[r²SCAN+rVV10] TiN(111) with a complete NH monolayer at the would-be N positions, surface Ti atom (bonded to 3 N, and to N of the adsorbate; 0.7 Å above the adsorbate-free surface's top heavy atom) beside intact adsorbed NH2, adsorbate coverage of 1.08 per nm² (remark: an idealized termination; at best metastable, as a reacted form is lower; a bond of the surface opens): shortest bond length Ti-N = 1.91 Å, longest bond length Ti-N = 1.93 Å, bond length Ti-N (to the adsorbate) = 1.92 Å